DFT results

We ran r²SCAN on the (111) facet of Sc3MgO (Pm-3m) and found that its surface energy per unit area is 1.35 J/m^2.

When the (11-20) facet of Mg4HgS5 (R3m) is calculated with r²SCAN, the surface energy per unit area is 0.57 J/m^2.

We ran r2SCAN+rVV10 on the (110) facet of Ca2HgCdS4 (I-42m) and found that its surface energy per unit area is 0.56 J/m^2.

When the (001) facet of stannite-type Cu2MgSnS4 is calculated with r2SCAN+rVV10, the surface energy per unit area is 0.50 J/m^2.

We ran r²SCAN on the (215) facet of Dy5AuTl4 (P4/mmm) and found that its surface energy per unit area is 0.98 J/m^2.

We ran r²SCAN on the (10-10) surface of Cr2Mn3Ga (P-3m1) and found that its surface energy per unit area is 1.69 J/m^2.

When the (11-22) facet of Mn4FeGe3 (P-31m) is calculated with r²SCAN, the surface energy per unit area is 1.31 J/m^2.

When the (110) facet of Zn3Ti2O7 (Cmc21) is calculated with r²SCAN, the surface energy per unit area is 1.05 J/m^2.

We ran r²SCAN on the (10-11) surface of CaIr2O6 (P-31m) and found that its surface energy per unit area is 1.06 J/m^2.

We ran r²SCAN on the (103) facet of Sc3Zr2N4 (C2/m) and found that its surface energy per unit area is 1.53 J/m^2.

We ran r2SCAN+U on the (010) surface of FeP3O9 (Cc) and found that its surface energy per unit area is 1.39 J/m^2.

We ran r2SCAN+rVV10 on the (100) surface of Y4Sb3 (I-43d) and found that its surface energy per unit area is 1.06 J/m^2.

When the (0001) facet of SrHf(BO3)2 (R-3) is calculated with r²SCAN, the surface energy per unit area is 0.89 J/m^2.

When the (001) facet of Nb3Pd (Cmmm) is calculated with GGA-PBEsol, the surface energy per unit area is 2.07 J/m^2.

We ran r²SCAN on the (110) facet of CuCd2BSe4 (I-4) and found that its surface energy per unit area is 0.65 J/m^2.

We ran r2SCAN+rVV10 on the (101) facet of CuZnAuSiTe4 (I-4) and found that its surface energy per unit area is 0.43 J/m^2.

We ran r²SCAN on the (110) facet of Ni2Se (P4/nmm) (no spin) (remark: perhaps lowered by a distortion) and found that its surface energy per unit area is 0.63 J/m^2.

We ran r²SCAN on the (111) facet of Ni3RuSi4 (Pm) (no spin) and found that its surface energy per unit area is 1.97 J/m^2.

When the (01-18) facet of Mn2Fe5Al (R-3m) is calculated with r²SCAN, the surface energy per unit area is 2.00 J/m^2.

We ran r²SCAN on the (111) surface of Al8BiAs7 (F-43m) (remark: may be polar) and found that its surface energy per unit area is 1.09 J/m^2.

We ran r²SCAN on the (310) facet of Sc4Co4Ge7 (I4/mmm) and found that its surface energy per unit area is 1.57 J/m^2.

We ran r²SCAN on the (100) facet of Y2ZnO4 (Fd-3m) and found that its surface energy per unit area is 0.87 J/m^2.

We ran r²SCAN on the (061) surface of NaHgIn4 (Cmmm) (remark: perhaps lowered by a distortion) and found that its surface energy per unit area is 0.40 J/m^2.

We ran r2SCAN+rVV10 on the (100) facet of GeAsSe (C2/m) and found that its surface energy per unit area is 0.19 J/m^2.